First-principles data

surface reaction *HBr → *Br + *H on the Mo(110) surface already carrying 3.6 bromine atoms per nm², 1.12 nm² cell; optB88-vdW//rev-vdW-DF2 (remark: the same calculation in rev-vdW-DF2 missed its lab check on clean surfaces' barriers; the saddle is mainly another motion than the bond's breaking); activation barrier from the adsorbed reactant: 0.02 eV; reverse activation barrier from the separately adsorbed products: 2.34 eV
amorphous phase of In-Ga-Zn-O with 2:2:1 cation stoichiometry, O atom (bonded to 2 In, 1 Ga and 1 Zn; 3.99 Å from the defect) at interstitial H (charge -1; as H on metal; nearest metals Zn at 1.9 Å, In at 1.9 Å, In at 2.1 Å, In at 3.2 Å and In at 3.3 Å); r2SCAN meta-GGA (remark: not checked against measurements; a learned potential made the glass; usually not the lowest form at this charge; without the cell's charged background, about 0.2 eV higher per unit of positive charge; with the core hole its sign may differ); initial-state O 1s binding-energy shift (relative to its element's mean in the defect-free film): -0.21 eV; initial-state O 1s binding-energy shift (relative to the same atom without the defect): -0.09 eV
amorphous HfO2 film surface with an areal OH density of 6.7/nm², full inhibitor layer of ethanethiol (bound by EtSH + OH* → C2H5S* + H2O), 1.19 nm² cell, 3.3 molecules per nm²; HSE06-D3(BJ)//r2SCAN+rVV10 (remark: r2SCAN+rVV10 missed its lab check on layers' densities and losses; one patch of a glass that a learned potential made); mean reaction energy per molecule: -0.19 eV; reaction energy of putting back the most weakly held molecule: -0.06 eV
gas-phase dissociative electron attachment e⁻ + SnMe3Br → SnMe3⁻ + Br; ωB97M-V//ωB97X-D3(BJ) (remark: not checked against measurements); thermochemical threshold energy at 0 K: 2.09 eV
aqueous Si–O hydrolysis (cluster: Si(OSiH3)(OH)F-OSiH3, model for: SiO2, reagent: H2O, assisting species: H3PO4), 3 further explicit waters, etchant at 1 mol/L, associative path; ωB97M-V/C-PCM//B3LYP-D4 (remark: this method missed its lab check); Gibbs energy barrier at 25 °C (largest rise from the reactants or any minimum reached first): 70.5 kJ/mol; log10 of the Eyring rate per bond in s⁻¹ (25 °C, 1 mol/L of etchant): 0.4
TiSi2 (titanium disilicide) (Fddd, #70), silicon-site lithium (Li(Si)); r2SCAN meta-GGA (remark: not checked against measurements); solution energy (against bulk Li and bulk Si): 1.51 eV
elementary step CH3CH2CH3* → CH3CHCH3* + H* at the Co/Si-terminated (100) surface of CoSi; harmonic transition-state theory on r2SCAN+rVV10//rev-vdW-DF2 (remark: the same calculation in rev-vdW-DF2 missed its lab check on barriers; the slab's lower magnetic state isn't used); log10 of the forward rate constant in s⁻¹ (200 °C): 5.5; log10 of the forward rate constant in s⁻¹ (300 °C): 6.6; log10 of the forward rate constant in s⁻¹ (400 °C): 7.4; log10 of the backward rate constant in s⁻¹ (300 °C, per site at unit coverages): 8.5; log10 of the reaction probability per collision from the gas (300 °C): -4.0
a shorted capacitor of polar (Pca21) Hf0.5Zr0.5O2 (001) between Mo(110) electrodes, 6 cation planes thick, ordered alloy, bcc Mo strained to fit the film, abrupt single-domain model, polarization counted from cubic fluorite; r2SCAN+rVV10 (remark: not checked against measurements; the film is so thin that its interfaces distort its middle); out-of-plane zero-field polarization of the structure in the film's middle (counted from cubic fluorite): 52.6 μC/cm²; electric displacement field in the film's middle: 52.0 μC/cm²; out-of-plane strain in the film's middle (relative to the bulk at the same in-plane lattice): -0.1 %
single Cu adatom at an A-type step on Cu(111) with Ta in every other edge site; transition-state theory on RPBE with r2SCAN+rVV10's prefactor (remark: the same calculation in r2SCAN+rVV10 missed its lab check on barriers; the added element's arrangement is assumed; only a scale, as the barrier is under 3 kT); rate per path of hopping on the terrace (25 °C): 1.8e+11 s⁻¹; rate per path of hopping on the terrace (100 °C): 2.9e+11 s⁻¹; rate per path of hopping on the terrace (250 °C): 5e+11 s⁻¹; rate per path of hopping on the terrace (400 °C): 6.8e+11 s⁻¹
amorphous phase of In-Ga-Zn-O with 2:1:1 cation stoichiometry, O atom (bonded to 1 In, 1 Ga and 1 Zn; 3.36 Å from the defect) at an O vacancy (charge +2; the missing O was bonded to 3 In; nearest metals In at 2.2 Å, In at 2.5 Å, Ga at 2.7 Å, Zn at 2.7 Å and Zn at 2.8 Å); LAK on r2SCAN geometries (remark: such values missed their lab check; a learned potential made the glass; includes a lasting rearrangement of the glass); quadrupole coupling C_Q of ¹⁷O: 5.34 MHz
α-quartz silica, silver in an interstitial position (Ag(i)), charge +1, atom: Ag with 6 O at 2.23 to 2.61 Å, part of the defect; r2SCAN ΔSCF (remark: such values missed their lab check, which had only other elements; less sure, as charge may have moved towards the hole); core-level Ag 3d binding-energy shift (relative to Ag on Si's site at charge -1): 0.38 eV; final-state (screening) part of the Ag 3d shift (relative to Ag on Si's site at charge -1): 2.07 eV
reaction 1/2 [RhCl3]2(g) + SiH3CH3(g) → Rh(s) + SiCl3CH3(g) + 3/2 H2(g); rev-vdW-DF2 (remark: this method missed its lab check, putting depositions too far uphill); electronic reaction energy: -4.32 eV; reaction free energy with each gas at 1 bar (200 °C): -4.73 eV; reaction free energy with each gas at 1 bar (300 °C): -4.80 eV; reaction free energy with each gas at 1 bar (400 °C): -4.88 eV
amorphous Ta2O5 film surface with an areal OH density of 4.7/nm², reaction O-H* + HfCl4 → O-HfCl3* + HCl at a full inhibitor layer of acetylacetone (enol) (bound by Hacac + OH* → C5H7O2* + H2O; 3.1 per nm²), 1.27 nm² cell, gas at 10 Pa; transition-state theory on r2SCAN+rVV10 (remark: not checked against measurements; one patch of a glass that a learned potential made; the slab has a lower form; with estimated vibrations); Arrhenius activation energy of the reaction from the adsorbed state (250 °C): 0.74 eV; log10 of the prefactor of the reaction from the adsorbed state in s⁻¹ (250 °C): 13.1; log10 of the rate constant of the reaction from the adsorbed state in s⁻¹ (250 °C): 6.0; log10 of the reverse rate constant in s⁻¹ (250 °C): 5.5; Arrhenius activation energy of desorption of the gaseous product (250 °C): 0.36 eV; log10 of the prefactor of desorption of the gaseous product in s⁻¹ (250 °C): 15.5
bulk self-diffusion of aluminum; r2SCAN meta-GGA (remark: this method missed its lab check); migration barrier of the Al vacancy: 0.77 eV; migration barrier of the Al self-interstitial: 0.14 eV
dimerized Si(100)-(2×1) with one terminal Si-H bond per dimer atom, etch step (*Si)2(*SiH)SiF + HF(g) + H2O(g) → (*Si)2SiF2 + *SiH2 + H2O(g) (HF breaking the Si-Si dimer bond, with H2O as the proton's relay; biaxially strained by -2%), 1.14 nm² cell; r2SCAN+rVV10 (remark: this method missed its lab check on barriers); activation barrier (from the adsorbed state): 1.06 eV; transition-state energy (relative to the separated reactants): 0.21 eV; reverse barrier (from the adsorbed products): 1.96 eV
first transition state in the aqueous cleavage of the Si-Si bond of SiH(SiH3)F-SiH3 (a cluster model of silicon) by OH⁻, 3 further explicit waters, etchant at 1 mol/L, associative path; at this point: Si-O forms and 2 H transfers; B3LYP-D4/C-PCM; Si-Si distance (bond to the leaving group): 2.346 Å; magnitude of the imaginary frequency: 653 cm-1; Si-O distance (forming bond): 2.500 Å; angle between the forming bond and the bond to the leaving group: 79 degrees